Computed values

formula  case  functional  remark  result
a-In–Ga–Zn–O with cation ratio In:Ga:Zn = 1:3:6  In atom (neighbours O at 2.07, 2.07, 2.12, 2.13 and 2.20 Å; nearest metal Zn at 3.18 Å; 5.12 Å from the defect) at an O vacancy (charge +1; the missing O was bonded to 2 Ga and 1 Zn; nearest metals Ga at 1.1 Å, Ga at 2.1 Å, Zn at 2.4 Å, Zn at 3.1 Å and Zn at 3.6 Å)  LAK on r2SCAN geometries  not checked against measurements; a learned potential made the glass; the isotropic part lacks core polarization; this form is never the stable one in HSE06  isotropic ¹¹⁵In hyperfine coupling 28.9 MHz; principal ¹¹⁵In hyperfine value (smallest in size) 26.7 MHz; principal ¹¹⁵In hyperfine value (middle in size) 27.3 MHz; principal ¹¹⁵In hyperfine value (largest in size) 32.6 MHz
CCH2CH2CCCH2CHC* → CCH2CH2CCCHCHC* + H* on Ru(0001)  -  harmonic transition-state theory on r2SCAN+rVV10//rev-vdW-DF2  the same calculation in rev-vdW-DF2 missed its lab check on barriers  log10 of the forward rate constant in s⁻¹ (200 °C) 7.8; log10 of the forward rate constant in s⁻¹ (300 °C) 8.8; log10 of the forward rate constant in s⁻¹ (400 °C) 9.5; log10 of the backward rate constant in s⁻¹ (300 °C, per site at unit coverages) 5.5